Calculated properties

As measured, SbSBr (Pnma) at ambient pressure has an optical gap of 2.2 eV (approximate, light absorption). With HSE06+D3, we obtain for SbSBr (C2/m, No. 12) (at p = 8 GPa) a computed band gap of 1.71 eV. With hybrid DFT (HSE06), we obtain for MgZnHg4Se4Te2 (Cm, No. 8) (at p = 4 GPa) a computed band gap of 0.88 eV. With hybrid DFT (HSE06), we obtain for barium strontium hafnium oxide (Ba3SrHf4O12) (Amm2, No. 38) (ε_biax = +3.6% in the (001) plane, all other strains zero) a computed band gap of 4.96 eV. With hybrid DFT (HSE06), we obtain for Gd3ZrO (P-4m2) a computed band gap of 0.00 eV. With SCAN, we obtain for GeSc2SeTe3 (R3m) a computed band gap of 0.00 eV. With hybrid DFT (HSE06), we obtain for GaIn6P2As5 (R3m) a computed band gap of 0.54 eV. Calculations on In6NP2As3 (P3m1) (+2% biaxial strain in the (0001) plane) with DFT-PBEsol yield a computed band gap of 0.00 eV. With BLYP, we obtain for sodium palladium oxide (Na2Pd3O4) (Immm, No. 71) (uniaxial strain ∥ [001]: +2%) a computed band gap of 0.19 eV. Calculations on Rb2Sc2F4Br3Cl (I4mm, No. 107) (under biaxial strain of -4.5% in the (001) plane) with DD-RSH-CAM yield a computed band gap of 7.58 eV. With DD-PBE0, we obtain for MgZn4SSe4 (R3m, No. 160) (at p = 4.5 GPa) a computed band gap of 2.92 eV. With DFT (LDA), we obtain for lutetium cobalt iridium germanide (LuCoIrGe2) (I-4m2, No. 119) (under biaxial strain of +0.75% in the (001) plane) a computed band gap of 0.00 eV. With DFT (r2SCAN), we obtain for K3Ag3AsP (R3m) a computed band gap of 1.42 eV. With hybrid DFT (HSE06), we obtain for tin silicide (Sn2Si3) (C2/m, No. 12) a computed band gap of 0.71 eV. Calculations on the Zr-Cu-Pd-Al compound Zr2CuPdAl2 (C2/m, No. 12) with AM05 yield a computed band gap of 0.00 eV. With mTASK, we obtain for LuInOSe2 (P4/nmm, No. 129) (constrained to the LaInOSe2 lattice) a computed band gap of 1.74 eV. Calculations on TaSi2C3 (P3m1) (+2% uniaxial strain along [0001], other dimensions held) with HSEsol yield a computed band gap of 0.00 eV.